- tetragonal In2Sr4CaBaO2 (space group I4/mmm): DFT (LDA) (remark: doubtful: the cell and its end members may not have kept one structure) enthalpy of mixing ΔH_mix from the P4/mmm end members BaSr2InO and CaSr2InO 13.70 meV per atom